{"compound": "Ga6Ca", "space_group": "P4/mmm, no. 123", "method": "DFT (r2SCAN)", "permittivity at 633 nm (ε1)": -1.2, "permittivity at 633 nm (ε2)": 35}